Ni2In3 in contact with CdS(0001) was studied in r2SCAN with HSE06 band edges (remark: this method failed its lab check), where its Schottky barrier to the conduction band equals -0.08 eV and its Schottky barrier to the valence band equals 2.24 eV.
Within r2SCAN+rVV10, a bcc K(110)/mullite-type Bi2Al4O9(001) junction is found to have a shortest nearest-neighbor distance across the interface of 2.51 Å and an interface dipole barrier of -1.12 eV.
Within r2SCAN with hybrid band edges, amorphous SiO1.22N0.52 on top of Si (remark: a learned potential made the glass; this method failed its lab check) is found to have an electron barrier height of 2.329 eV and a hole barrier height of 3.129 eV.
Within r2SCAN+rVV10, a cubic LaH2(110)/orthorhombic Nb5B6(010) junction is found to have an ideal work of separation of 2.25 J m⁻², a shortest nearest-neighbor distance across the interface of 1.94 Å and a contact potential Vc of -2.43 eV.
a tetragonal ZrO2(101)/orthorhombic CaSO4(100) junction was studied in r2SCAN+rVV10, where its ideal work of separation equals 1.04 J m⁻², its shortest nearest-neighbor distance across the interface equals 2.15 Å and its interface dipole barrier equals -0.24 eV.
Within r2SCAN+rVV10, Cc Ga2Se3(010) on Fm-3m CeO2(110) is found to have an ideal work of separation of 1.27 J m⁻², a shortest nearest-neighbor distance across the interface of 1.87 Å and an interface dipole barrier of 2.12 eV.
Hf5Si3 in contact with Si(100), with S segregation was studied in r2SCAN with HSE06 band edges (remark: this method failed its lab check), where its Schottky barrier to the conduction band equals 0.29 eV and its Schottky barrier to the valence band equals 0.83 eV.
AuZn in contact with diamond(100) was studied in DFT-r2SCAN, where its interface energy equals 4.26 J m⁻².